First-principles data

Within GGA-PBEsol, KHCl2 in I4/mcm is found to have a mean electron effective mass of 0.42 electron masses.

Within N12, InGaAlAs3 (indium gallium aluminum arsenide) in P3m1 (remark: doubtful: the gap is so narrow that the bands may be inverted) is found to have a mean electron effective mass of 0.03 electron masses.

Within GGA-PBEsol, PRhF6 in R-3 is found to have a mean electron effective mass of 5.05 electron masses.

HgPbS2 in Cm was studied in r2SCAN+rVV10, where its mean electron effective mass equals 0.62 electron masses.

Within r2SCAN+D3(BJ), YGaSe3 in R3m is found to have a mean electron effective mass of 0.16 electron masses.

Within r²SCAN, Li2Be2PAs in P4mm is found to have a mean electron effective mass of 0.32 electron masses.

Within r²SCAN, Sr6Sb2AsBr3 in C2/m (remark: doubtful) is found to have a mean electron effective mass of 0.29 electron masses.

Within MGGAC, NaCaAsO4 in I-4 is found to have a mean electron effective mass of 0.52 electron masses.

Ba2ZrPtO6 in Fm-3m was studied in r²SCAN (remark: doubtful), where its mean electron effective mass equals 0.42 electron masses.

Within HISS, AgMg2AlO4 in I-42m is found to have a mean electron effective mass of 0.39 electron masses.

AgMg2GaS4 (silver magnesium gallium sulfide) in I-42m was studied in GGA-PBEsol, where its mean electron effective mass equals 0.21 electron masses.

Within AM05+SOC, FrScS2 (francium scandium sulfide) in P63/mmc is found to have a mean electron effective mass of 0.53 electron masses.

Within r²SCAN, CsClF2 in Pnnm (remark: doubtful) is found to have a mean electron effective mass of 3.48 electron masses.

NaGaGeO4 in I-4 was studied in r²SCAN, where its mean electron effective mass equals 0.41 electron masses.

Within LDA, ordered In2S2Te0.5Se0.5 in Imm2 is found to have a mean electron effective mass of 0.22 electron masses.

Within vdW-DF2, CaGeF6 in Fm-3m is found to have a mean electron effective mass of 0.74 electron masses.

SrCa2TeO6 in R-3 was studied in optPBE-vdW, where its mean electron effective mass equals 0.54 electron masses.

Within rMS-RPBEl, Sr2Ca2Pb2P2BiSb in Cm (remark: doubtful) is found to have a mean electron effective mass of 0.45 electron masses.

BiAsSeTe2 in P2/m was studied in r2SCAN+rVV10, where its mean electron effective mass equals 0.10 electron masses.

Within GGA-PBEsol, Mg2BeHgTe4 (magnesium beryllium mercury telluride) in P-42m (remark: doubtful) is found to have a mean electron effective mass of 0.12 electron masses.

Within r²SCAN, ordered In0.75Al0.25Sb0.75As0.25 in Pmm2 (remark: doubtful: the gap is so narrow that the bands may be inverted) is found to have a mean electron effective mass of 0.03 electron masses.

ordered Al1.5Ga0.5Te3 in P1 was studied in LMBJ, where its mean electron effective mass equals 0.37 electron masses.

Ra3BaO4 (radium barium oxide) in Cmmm was studied in optPBE-vdW (remark: doubtful), where its mean electron effective mass equals 0.52 electron masses.

CuCdGaS3 (copper cadmium gallium sulfide) in Cm was studied in LDA, where its mean electron effective mass equals 0.11 electron masses.

Within TASK, Na2LiRhH6 (sodium lithium rhodium hydride) in P-3m1 is found to have a mean electron effective mass of 0.61 electron masses.

Within r2SCAN+SOC, K2HfF4BrCl in Cm is found to have a mean electron effective mass of 3.69 electron masses.

Sr3W2O9 in R-3m was studied in r²SCAN, where its mean electron effective mass equals 0.79 electron masses.

Within optB86b-vdW, I8Br3Cl in P1 is found to have a mean electron effective mass of 0.78 electron masses.

Ba5SrS2Se4 in C2/m was studied in GGA-PBEsol (remark: doubtful), where its mean electron effective mass equals 0.41 electron masses.

Within GGA-PBEsol, Fr2PdH6 (francium palladium hydride) in Fm-3m is found to have a mean electron effective mass of 1.19 electron masses.

Within vdW-DF3-opt2, Cs2H2FI3 in Fmm2 is found to have a mean electron effective mass of 0.37 electron masses.

PbGaAlO4 (lead gallium aluminum oxide) in P4/nbm was studied in r²SCAN, where its mean electron effective mass equals 0.71 electron masses.